Calculated properties

At the HSE level, SiC [P3m1] (-1.5% uniaxial strain along [11-20]) shows a mean transverse normal strain of 0.215 %.